We ran MACE-MPA-0 (machine-learned potential) on TaNi2In in Fm-3m and found that its V/N is 14.8 Å³ per atom.
We ran PET-OMat-S+D3(BJ) (machine-learned potential) on BAl₄Sb₅ in #8 and found that its V/N is 26.6 Å³ per atom.
We ran GFN1-xTB (tight binding) on Cu2ZnI4 in I-42m and found that its V/N is 32.8 Å³ per atom.
We ran PBEsol on La₂AgAuIn₂Ga₄ in #5 and found that its V/N is 21.6 Å³ per atom.